DFT results

hydrogen interstitial near the heterointerface of an amorphous Al$_{2}$O$_{3}$ film on amorphous InGaZnO$_{4}$, 1.7 Å inside a-InGaZnO$_{4}$ from interface 1, coordinated by 1 O (q = +1) or by 1 Ga and 1 In (q = -1); TASK (remark: one site in one model; one charge is only metastable; the glass itself may hold the carrier; its depth differs with its charge; the same calculation in HSE06 missed its lab check); transition level above valence band of amorphous InGaZnO4 (+1/-1) 2.95 eV
vacant O site near the boundary between non-crystalline SiO$_{2}$ and non-crystalline InGaZnO$_{4}$ (model 2), 0.5 Å into the a-InGaZnO$_{4}$ from interface 1; HISS (remark: one site in one model; a metastable level in HSE06; the glass itself may hold the carrier; includes a wider rearrangement of the stack; the same calculation in HSE06 missed its lab check); transition level above valence band of amorphous InGaZnO4 (+1/0) 3.09 eV